Simulation summary

compound; case; functional; remark; result
CHCHC dissociation into CHC and CH on the Si-terminated (011) surface of IrSi (lattice axes b < a < c); -; rev-vdW-DF2; "this method missed its lab check; the barrier may be far too high, as the path may not begin at the reactant's lowest pose"; intrinsic activation energy of the surface step, from the adsorbed reactant 1.79 eV
the reaction CH3NH2* → CH2NH2* + H* on Hf/N-terminated HfN(100); -; RPBE//rev-vdW-DF2; the program warned about an electronic state; "intrinsic activation energy of the surface step, from the adsorbed reactant 1.61 eV; transition-state energy referenced to the vapour-phase reactant 1.05 eV"
the reaction CH3C(CH)N* → CH3C(C)N* + H* on Mo(321); -; optB88-vdW//rev-vdW-DF2; the same calculation in rev-vdW-DF2 missed its lab check; intrinsic activation energy of the surface step, from the adsorbed reactant 0.90 eV
conversion of the ring species cyclo[CH2CH2CH2CH2CH]* to cyclo[CH2CH2CH2CHCH]* with release of H* onto Al/Ir-terminated IrAl(110); -; r2SCAN+rVV10//rev-vdW-DF2; the same calculation in rev-vdW-DF2 missed its lab check; intrinsic activation energy of the surface step, from the adsorbed reactant 0.40 eV
CNH* → NH* + C* on Co/Si-terminated CoSi2(110); -; RPBE//rev-vdW-DF2; -; intrinsic activation energy of the surface step, from the adsorbed reactant 1.45 eV
the reaction SiF4* → SiF3* + F* on W(110); -; optB88-vdW//rev-vdW-DF2; "the same calculation in rev-vdW-DF2 missed its lab check; DFT didn't follow the whole path"; "intrinsic activation energy of the surface step, from the adsorbed reactant 0.25 eV; transition-state energy referenced to the vapour-phase reactant -0.05 eV"
the reaction Rh(acac)(cod)* → Rh(cod)* + acac* on Rh(211); acac: acetylacetonate, cod: 1,5-cyclooctadiene; r2SCAN+rVV10//rev-vdW-DF2; "the same calculation in rev-vdW-DF2 missed its lab check; DFT didn't follow the whole path; the slab's lower magnetic state isn't used"; "intrinsic activation energy of the surface step, from the adsorbed reactant 0.34 eV; transition-state energy referenced to the vapour-phase reactant -3.28 eV"
CCCCC* → CCCC* + C* on Si-terminated Mo3Si(110); -; RPBE//rev-vdW-DF2; the barrier may be far too high, as the path may not begin at the reactant's lowest pose; intrinsic activation energy of the surface step, from the adsorbed reactant 1.39 eV
CH3O* ⟶ CH3* + O* dissociation on the mixed Ru/Si-terminated (110) facet of RuSi (CsCl type); -; r2SCAN+rVV10//rev-vdW-DF2; "the same calculation in rev-vdW-DF2 missed its lab check; the program warned about an electronic state"; intrinsic activation energy of the surface step, from the adsorbed reactant 1.38 eV
surface reaction HF(ads) → F(ads) + H(ads) on Cu(111); -; optB88-vdW//rev-vdW-DF2; the same calculation in rev-vdW-DF2 missed its lab check; "intrinsic activation energy of the surface step, from the adsorbed reactant 0.85 eV; transition-state energy referenced to the vapour-phase reactant 0.68 eV"
reaction Ir(MeCp)(chd)* → Ir(chd)* + (MeCp)* on Ir(111) precovered with 5.0 O per nm²; 1.61 nm² cell, chd: 1,3-cyclohexadiene; rev-vdW-DF2; "this method missed its lab check on clean surfaces' barriers; the barrier may be too high, as the path starts above the reactants' lowest state; DFT didn't follow the whole path"; intrinsic activation energy of the surface step, from the adsorbed reactant 0.79 eV
transformation of surface-bound Mo(NH)F4 into surface-bound Mo(HF)NF3 on the Mo/N-terminated (001) facet of β-phase Mo2N; -; rev-vdW-DF2; this method missed its lab check; intrinsic activation energy of the surface step, from the adsorbed reactant 1.18 eV